reaction RhCp(CO)2* → RhCp(CO)* + CO* on Al/Rh-terminated RhAl(110) / rev-vdW-DF2 / Rh-C distance in the transition state (breaking bond) 3.04 Å / magnitude of the transition state's imaginary frequency (rigid slab) 35 cm-1 / net Bader charge on the adsorbate in the transition state -0.71 e / zero-point correction to the forward barrier -0.01 eV
reaction Rh(CH2CHCHCH2)(Cp)* + O* → Rh(Cp)* + CH2CHCHCH2O* on Rh(111) / rev-vdW-DF2 (remark: DFT didn't follow the whole path) / Rh-C distance in the transition state (breaking bond) 3.20 Å / C-O distance in the transition state (forming bond) 2.02 Å / magnitude of the transition state's imaginary frequency (rigid slab) 448 cm-1 / net Bader charge on the adsorbate in the transition state -0.74 e / zero-point correction to the forward barrier -0.11 eV
reaction Rh(CH2CCH2)* → Rh* + CH2CCH2* on Si-terminated MnP-type RhSi(011) (axes b < a < c) / rev-vdW-DF2 (remark: a much lower path may exist) / Rh-C distance in the transition state (breaking bond) 2.93 Å / magnitude of the transition state's imaginary frequency (rigid slab) 83 cm-1 / net Bader charge on the adsorbate in the transition state -1.38 e / zero-point correction to the forward barrier -0.02 eV